hexagonal Mg6ZnIn2 (P-62m); r²SCAN+D3(BJ); density of states N(E) averaged over approximately EF ± 0.4 eV: 0.363 states/eV per atom
tetragonal ordered W0.5Mo1.5N (P-4m2); rVV10; density of states N(E) averaged over approximately EF ± 0.4 eV: 0.611 states/eV per atom
Zr4HfTaMo2C8 (C2/m); LDA; density of states N(E) averaged over approximately EF ± 0.4 eV: 0.346 states/eV per atom
orthorhombic VNi (Cmmm); SG4; density of states N(E) averaged over approximately EF ± 0.4 eV: 0.974 states/eV per atom
tetragonal Sc4BiSb2 (I-42d); r²SCAN+SOC; density of states N(E) averaged over approximately EF ± 0.4 eV: 0.961 states/eV per atom
hexagonal ZrCu2Sn (P63/mmc); SOGGA; density of states N(E) averaged over approximately EF ± 0.4 eV: 0.308 states/eV per atom
orthorhombic nickel monosilicide (Pmmn), C(Si) center, 1 of 16 replaced; HSE06; density of states N(E) averaged over approximately EF ± 0.4 eV: 0.205 states/eV per atom
tetragonal MgLaZnIn2 (I-4m2), V(Mg)[0] center, supercell size: 25 atoms; r2SCAN; density of states N(E) averaged over approximately EF ± 0.4 eV: 0.417 states/eV per atom